DFT results

Q: What does hybrid DFT (HSE06) give for SrPbW2Se8 [#82]?
A: The ΔHf is -0.52 eV/atom.

Task: estimate the DFT-LDA result for Zn3InAlS6 [#146] (on the lattice of Zn3InAlSe6).
Answer: harmonic average of the effective mass of holes over crystal directions 0.991 m0

Q: What does SCC-DFTB+LJ (tight binding) give for C32H22O2 [#14] (at 2 GPa) (remark: doubtful)?
A: The harmonic average of the effective mass of holes over crystal directions is 3.368 m0.

Task: estimate the DFT (PBEsol) result for BaPdBi2 [Cmcm] (on the lattice of BaPdSb2).
Answer: DOS near EF (about ±0.2 eV) 0.288 states/eV per atom

Task: estimate the DFT (PBEsol) result for ordered K1.5Rb1.5H2Br [#5] (remark: without LO-TO splitting).
Answer: ω_max(Γ) 619 1/cm

Task: estimate the DFT (PBEsol) result for Ca3Cu2Cd2P4 [P-3m1] (on the lattice of Ca3Cu2Zn2P4).
Answer: bulk elastic modulus 96 GPa

Task: estimate the rVV10 result for C17H13F3O5S [P-1].
Answer: calculated minimum direct band gap 1.725 eV

Task: estimate the DFT (PBEsol) result for Y4Zn2Al [#166].
Answer: V/N 24.1 Å^3/atom

Task: estimate the SevenNet-0 (machine-learned potential) result for SmSeF [#166].
Answer: V/N 23.1 Å^3/atom

Task: estimate the hybrid DFT (HSE06) result for β-MoB [Cmcm] (-0.5% biaxial strain in the (100) plane).
Answer: calculated band-gap energy 0.00 eV
When unstrained MoB (β, Cmcm) is measured, the band gap is 0 eV (metallic, no gap).

Q: What does GW (G0W0 from r²SCAN) give for C6H4FNO [P21]?
A: The calculated band-gap energy is 2.29 eV.

Q: What does rVV10 give for C15H10O2 [#2] (at 1.5 GPa)?
A: The effective mass of electrons is 1.45 m0.

Task: estimate the hybrid DFT (HSE06) result for K2Cd2STeSe [#8] (+0.75% biaxial strain in the (001) plane).
Answer: maximum first-shell bond length around selenium 2.749 angstrom and perpendicular strain ε⊥ along the (001) normal -0.661 %

Task: estimate the DFT-LDA result for PdN2F14 [I4/m] (+1.5% biaxial strain in the (001) plane).
Answer: V/N 10.7 Å^3/atom

Task: estimate the SevenNet-l3i5 (machine-learned potential) result for Ru2Pt3Ag3 [#25].
Answer: lowest q = 0 optical phonon frequency ν_opt (minus sign if imaginary) 55.51 1/cm

Q: What does MS2 give for AuIn2AsS2 [I-4m2]?
A: The ΔHf is -0.21 eV/atom.